DFT results

[optB86b-vdW] N2O (laughing gas) [Pnma, no. 62]: density = 1.56 g/cm³, energy above competing phases = 189 meV/atom; vs experimental value: N2O (solid, Pa-3): density 1.605 g/cm³ (78 K)
[r2SCAN+rVV10] AgBiOTe [P4/nmm]: net magnetic moment = 0.00 μB/atom
[r²SCAN] Cr3AlC2 [P-6m2, no. 187], without spin polarization: calculated band gap = 0.00 eV
[r²SCAN] Sr5Si2P [I4/mcm, no. 140]: density = 3.53 g/cm³, energy above competing phases = 31 meV/atom, cohesive energy = 3.40 eV/atom, states at Fermi level = 0.03 per eV per atom
[r²SCAN] Li3AgGa [P21/m, no. 11]: formation energy = -0.25 eV/atom
[r²SCAN] YBiSe3(0001) surface [R3m, no. 160] (remark: may be polar): surface energy = 0.08 J/m2
[Boltzmann equation in the hybrid HSE06] RbZnPO4 (rubidium zinc phosphate) [P21, no. 4]: mean width of the phonons, as a share of their frequency, at 300 K by the Boltzmann equation in HSE06 = 9.39 %
[HSE06+D3] HgZnS2 [R3m, no. 160]: calculated band gap = 1.49 eV